Simulation summary

We ran r²SCAN on ErZnAsO (space group P4/nmm) (absolute temperature 300 K) and found that its phonon frequency below which 50% of the heat is carried for a grain size of 100 nm is 77 cm⁻¹ and its phonon frequency below which 90% of the heat is carried for a grain size of 100 nm is 410 cm⁻¹.
We ran r²SCAN on Nb₂Co₂GaSb (space group I-42d) (absolute temperature 300 K) and found that its phonon frequency below which 50% of the heat is carried for a grain size of 100 nm is 117 cm⁻¹ and its phonon frequency below which 90% of the heat is carried for a grain size of 100 nm is 196 cm⁻¹.
When Sr6CaSn(BO3)6 (space group R-3) (at 600 K) is calculated with r²SCAN, the phonon frequency below which 50% of the heat is carried for a grain size of 100 nm is 53 cm⁻¹ and the phonon frequency below which 90% of the heat is carried for a grain size of 100 nm is 216 cm⁻¹.
We ran r²SCAN+U on Fe₂ZrO₅ (space group Cmcm) (absolute temperature 600 K) and found that its phonon frequency below which 50% of the heat is carried for a grain size of 100 nm is 83 cm⁻¹ and its phonon frequency below which 90% of the heat is carried for a grain size of 100 nm is 347 cm⁻¹.